| Crystal | Case | Theory | Remark | Result |
|---|---|---|---|---|
| amorphous Si3N4, surface groups: 4.3 NH2/nm² + 4.3 NH/nm² | reaction N-H* + Ru(tmm)(CO)3 → N-Ru(CO)3(tmm·H)* (Ru(tmm)(CO)3 = tricarbonyl(trimethylenemethane)ruthenium) at a full inhibitor layer of hexafluoroacetylacetone (enol) (bound by Hhfac + NH2* → C5HO2F6* + NH3; 1.7 per nm²), less one molecule per cell,, supercell area 1.16 nm², p_gas = 10 Pa | transition-state theory on ωB97M-V//r²SCAN+rVV10 | not checked against measurements; its edge-sharing tetrahedra may be unusually reactive; one patch of a glass that a learned potential made; the product can fall back, so it assumes a further step that takes 1 s; the slab has a lower form; with estimated vibrations | log10 of net reaction events per site per second at 150 °C, disregarding competing reactions -8.6; log10 of net reaction events per site per second at 250 °C, disregarding competing reactions -9.3; log10 of net reaction events per site per second at 350 °C, disregarding competing reactions -10.0 |
| amorphous In-Ga-Zn oxide (In:Ga:Zn = 2:1:1) | O atom (bonded to 2 Ga and 1 Zn; 3.11 Å from the defect) at an O vacancy (charge +2; the missing O was bonded to 2 In and 1 Ga; nearest metals In at 2.2 Å, Ga at 2.9 Å, Zn at 3.2 Å, In at 3.4 Å and Ga at 3.8 Å) | HSE06 on r²SCAN geometries | such values missed their lab check; a learned potential made the glass | NQCC C_Q for ¹⁷O 4.32 MHz |